At the harmonic transition-state theory on RPBE//rev-vdW-DF2 level, the reaction Ir(MeCp)(cod)* → Ir(cyclo[C(CH2)CHCHCHCH])(cod)* + H* on Ir(111) (cod: 1,5-cyclooctadiene) shows a 300 °C reverse rate constant per site at unit coverages, log10(k/s⁻¹) of -3.7 and a log10 of the reactive sticking probability at 300 °C of -13.9. According to harmonic transition-state theory on r²SCAN+rVV10//rev-vdW-DF2, the reaction Ru(dmbd)(CO)3* + O* → Ru(CO)3* + CH3C(CH2)C(CH2)(CH3)O* on Ru(0001) (dmbd: 2,3-dimethylbutadiene) (remark: the same calculation in rev-vdW-DF2 missed its lab check on barriers; only an estimate, as no saddle converged) has a 300 °C reverse rate constant per site at unit coverages, log10(k/s⁻¹) of 0.8. According to harmonic transition-state theory on r²SCAN+rVV10//rev-vdW-DF2, the surface reaction NH3* + I* → NH2* + HI* on the Al-terminated (001) surface of θ-CuAl2 (remark: the same calculation in rev-vdW-DF2 missed its lab check on barriers; the barrier may be too low, as DFT didn't follow the whole path) has a 300 °C reverse rate constant per site at unit coverages, log10(k/s⁻¹) of 5.9. According to harmonic transition-state theory on optB88-vdW//rev-vdW-DF2, the surface reaction AlH(CH3)2I* + TiI3* → Ti(CH3)I3* + AlH(CH3)I* on the Al-terminated γ-TiAl(110) surface (remark: the same calculation in rev-vdW-DF2 missed its lab check on barriers; only an estimate, as no saddle converged) has a 300 °C reverse rate constant per site at unit coverages, log10(k/s⁻¹) of 9.4. At the harmonic transition-state theory on RPBE//rev-vdW-DF2 level, the reaction SiHBr3* → SiHBr2* + Br* on Si-terminated tetragonal MoSi2(112) shows a 300 °C reverse rate constant per site at unit coverages, log10(k/s⁻¹) of -4.4 and a log10 of the reactive sticking probability at 300 °C of -11.4. At the harmonic transition-state theory on r²SCAN+rVV10//rev-vdW-DF2 level, the bond-breaking step that turns adsorbed AlI2 into adsorbed AlI plus iodine adatom on Al/Co-terminated CoAl(110) (remark: the same calculation in rev-vdW-DF2 missed its lab check on barriers; the slab's lower magnetic state isn't used) shows a 300 °C reverse rate constant per site at unit coverages, log10(k/s⁻¹) of 9.4. At the harmonic transition-state theory on optB88-vdW//rev-vdW-DF2 level, HCHO* → CH2* + O* on C49 TiSi2(021) (Si-terminated, a < c < b setting) (remark: the same calculation in rev-vdW-DF2 missed its lab check on barriers) shows a 300 °C reverse rate constant per site at unit coverages, log10(k/s⁻¹) of -2.7 and a log10 of the reactive sticking probability at 300 °C of 0.0. According to harmonic transition-state theory on r²SCAN+rVV10//rev-vdW-DF2, SiClI2_ad → SiI2_ad + Cl_ad on RhSi(011) (MnP-type, Si-terminated, axes b < a < c) (remark: the same calculation in rev-vdW-DF2 missed its lab check on barriers; a reactant or product has no intact minimum) has a 300 °C reverse rate constant per site at unit coverages, log10(k/s⁻¹) of 4.7. At the harmonic transition-state theory on RPBE//rev-vdW-DF2 level, SiHN(C(CH3)(NCH(CH3)2))(CH(CH3)2)* → iPr-amd* + SiH* on the Ni/Si-terminated NiSi(111) surface (iPr-amd: N,N'-diisopropylacetamidinate) (remark: the saddle has no imaginary mode on a rigid slab) shows a 300 °C reverse rate constant per site at unit coverages, log10(k/s⁻¹) of 1.7. At the harmonic transition-state theory on RPBE//rev-vdW-DF2 level, *CO2 → *CO + *O over Rh(111) shows a 300 °C reverse rate constant per site at unit coverages, log10(k/s⁻¹) of 1.3 and a log10 of the reactive sticking probability at 300 °C of -12.2. According to harmonic transition-state theory on RPBE//rev-vdW-DF2, the reaction MoO2(CH3)I* + H* → MoO2I* + CH4* on Mo(110) (remark: a bond is so stretched that an adsorbate may be little more than its pieces; the saddle is only one stage's, and another may be higher; DFT didn't follow the whole path) has a 300 °C reverse rate constant per site at unit coverages, log10(k/s⁻¹) of 4.6. At the harmonic transition-state theory on rev-vdW-DF2 level, the reaction TiCpCl3* + H* → TiCl3* + CpH* on Al-terminated Al3Ti(110) (remark: this method missed its lab check on barriers; the path may rise further; only an estimate, as no saddle converged) shows a 300 °C reverse rate constant per site at unit coverages, log10(k/s⁻¹) of 11.5. At the harmonic transition-state theory on optB88-vdW//rev-vdW-DF2 level, the reaction CN* → C* + N* on Si-terminated tetragonal WSi2(112) (remark: the same calculation in rev-vdW-DF2 missed its lab check on barriers; the surface itself rearranges; a much lower path may exist) shows a 300 °C reverse rate constant per site at unit coverages, log10(k/s⁻¹) of -7.4. According to harmonic transition-state theory on optB88-vdW//rev-vdW-DF2, NbBr2(a) → NbBr(a) + Br(a) on the Si-terminated (10-12) face of NbSi2 (remark: the same calculation in rev-vdW-DF2 missed its lab check on barriers) has a 300 °C reverse rate constant per site at unit coverages, log10(k/s⁻¹) of 9.1. According to harmonic transition-state theory on optB88-vdW//rev-vdW-DF2, the reaction Mo(HN(CH3)2)N* → MoN* + HN(CH3)2* on Mo/N-terminated β-Mo2N(001) (remark: the same calculation in rev-vdW-DF2 missed its lab check on barriers) has a 300 °C reverse rate constant per site at unit coverages, log10(k/s⁻¹) of 6.4. At the harmonic transition-state theory on r²SCAN+rVV10//rev-vdW-DF2 level, the Al(C2H5)3 + IrF6 → Al(C2H5)3F + IrF5 reaction with all species adsorbed on Al/Ir-terminated IrAl(110) (remark: the same calculation in rev-vdW-DF2 missed its lab check on barriers; a bond is so stretched that an adsorbate may be little more than its pieces; the barrier may be far too high, as the path may not begin at the reactant's lowest pose; only an estimate, as no saddle converged) shows a 300 °C reverse rate constant per site at unit coverages, log10(k/s⁻¹) of -16.3.